| compound | symmetry | system | functional | elastic strain energy [meV atom⁻¹] | uniaxial stress (+ tensile, − compressive) [GPa] |
|---|---|---|---|---|---|
| Au | Fm-3m | +2% uniaxial strain along [110] | MACE-MPA-0 (machine-learned potential) | 1.089 | 0.887 |
| zinc-blende CdSe | F-43m | +2% uniaxial strain along [110], other dimensions held | Stillinger-Weber (force field) | 3.293 | 1.881 |